Simulation summary

elementary step HCl* → Cl* + H* on N/Mo(110) (N precoverage 8.0 nm⁻²), cell cross-section 1.12 nm^2
functional: harmonic transition-state theory on optB88-vdW//rev-vdW-DF2
remark: the same calculation in rev-vdW-DF2 missed its lab check on clean surfaces' barriers; an adsorbed state may be short-lived
log10 of the forward rate constant in s⁻¹ (200 °C): 5.8
log10 of the forward rate constant in s⁻¹ (300 °C): 6.9
log10 of the forward rate constant in s⁻¹ (400 °C): 7.7

the reaction AlH(CH3)2* → AlH(CH3)* + CH3* on Al/Ni-terminated NiAl(110)
functional: harmonic transition-state theory on optB88-vdW//rev-vdW-DF2
remark: the same calculation in rev-vdW-DF2 missed its lab check on barriers
log10 of the forward rate constant in s⁻¹ (200 °C): 7.5
log10 of the forward rate constant in s⁻¹ (300 °C): 8.3
log10 of the forward rate constant in s⁻¹ (400 °C): 8.8
log10 of the backward rate constant in s⁻¹ (300 °C, per site at unit coverages): 12.2
log10 of the reaction probability per collision from the gas (300 °C): 0.0